DFT results

Q: What does DFT (r2SCAN) give for CaLaSn6 (space group P4/mmm)?
A: The reflectivity for light of wavelength 450 nm is 70 %, the reflectivity for light of wavelength 550 nm is 77 %, the reflectivity for light of wavelength 633 nm is 79 % and the reflectivity for light of wavelength 650 nm is 79 %.